We ran r2SCAN meta-GGA on Mg$_{2}$Zr$_{3}$In$_{3}$ intermetallic (No. 21) (remark: doubtful: the cell and its end members may not have kept one structure) and found that its mixing energy relative to MgZr$_{3}$ and MgIn$_{3}$ in the I4/mmm structure is -128.0 meV per atom.
We ran DFT-LDA on Mg$_{2}$ZrIn$_{5}$ intermetallic (No. 21) (remark: doubtful: it includes the strain energy of another functional's geometry) and found that its mixing energy relative to MgZr$_{3}$ and MgIn$_{3}$ in the I4/mmm structure is -81.22 meV per atom.
When MgZr2In (Fmmm) is calculated with DFT-LDA (remark: doubtful: it includes the strain energy of another functional's geometry), the mixing energy relative to MgZr$_{3}$ and MgIn$_{3}$ in the I4/mmm structure is -211.6 meV per atom.